{"formula": "KCoIrCl₆", "sg": "C2, no. 5", "xc": "r²SCAN+U+rVV10", "magnetic moment per atom [μ_B/atom]": 0.33}
{"formula": "Ta2Mn3Ru", "sg": "P63/mmc", "xc": "r2SCAN", "average Ta Bader charge [e]": 0.83, "average Mn Bader charge [e]": -0.09, "average Ru Bader charge [e]": -1.40}
{"formula": "RaHfAs2", "sg": "R-3m", "xc": "r²SCAN+rVV10", "ρλ product along the least favorable axis [×10⁻¹⁶ Ω m²]": 84.8}
{"formula": "C16H12BrN3S", "sg": "P-1", "xc": "r²SCAN+rVV10", "E_f [eV atom⁻¹]": 0.09}
{"formula": "Sr₃FeGe₂O₉", "sg": "P-3m1, no. 164", "xc": "r²SCAN+U", "per-atom electron population of the occupied O(2p) states": 5.1, "EF-referenced center of mass of the occupied O 2p partial DOS [eV]": -2.36}
{"formula": "Y₂FeIr₂", "sg": "Immm, no. 71", "xc": "r2SCAN", "largest sphere-integrated spin magnetic moment [μ_B]": 3.06}
{"formula": "LaRuGa₃", "sg": "Pm-3m, no. 221", "xc": "r2SCAN", "E_f [eV atom⁻¹]": -0.54}
{"formula": "PdZnAl3", "sg": "Cmce", "xc": "r2SCAN", "hyperbolic window width [eV]": 0.00, "avg. Im ε_inter for λ from 800 to 2500 nm": 51}